Compound  System  Method  Remark  Result
HfO₂ (amorphous, 6.7 surface F per nm²)  reaction [C6H7N]* + HfCl4 → [C6H7N]·HfCl4 at a full inhibitor layer of aniline (bound by aniline → aniline*; 3.3 per nm²), 1.19 nm² cell  HSE06-D3(BJ)//r²SCAN+rVV10  not checked against measurements; one patch of a glass that a learned potential made; the slab has a lower form  reaction energy with the products still adsorbed, referenced to the separated reactants -0.54 eV; ΔE, separated reactants → separated products 0.87 eV
pristine TiN(100)  bis(cyclopentadienyl)nickel adsorbed on a full inhibitor layer of butanethiol (bound by BuSH → C4H9S* + ½ H2; 5.6 per nm²), 1.78 nm² cell, gas at 10 Pa  transition-state theory on r²SCAN+rVV10  not checked against measurements; the reference layer relaxed to a lower form; with estimated vibrations  lg θeq for molecular adsorption at 250 °C, with no reactions considered -9.7
bare (110) face of tungsten  reaction [C4H9S]* + AlCl3 → Cl* + [C4H9S]AlCl2* at a full inhibitor layer of butanethiol (bound by BuSH → C4H9S* + ½ H2; 6.1 per nm²), less one molecule per cell,, 1.48 nm² cell, gas at 10 Pa  transition-state theory on rev-vdW-DF2//r²SCAN+rVV10  not checked against measurements; from a constrained structure, not a true saddle; other bonds change too; the reference layer relaxed to a lower form; the top may be a constrained point on the way into the layer; with estimated vibrations  log₁₀ of the net reaction rate per surface site (s⁻¹) at 150 °C, side reactions ignored -3.2; log₁₀ of the net reaction rate per surface site (s⁻¹) at 250 °C, side reactions ignored -2.6; log₁₀ of the net reaction rate per surface site (s⁻¹) at 350 °C, side reactions ignored -2.5